Simulation summary

When Mg5Rh4Pt(110) surface (P4/mmm) (8.7 Å film) is calculated with r²SCAN, the specific surface energy is 1.66 J/m^2.